Rh$_{4}$YGe$_{2}$ (#136), Pt substitutional on Rh (PtRh), site fraction 1/16 by DFT (r2SCAN) => electronic density of states near the Fermi level (within about 0.4 eV) 0.608 states/eV per atom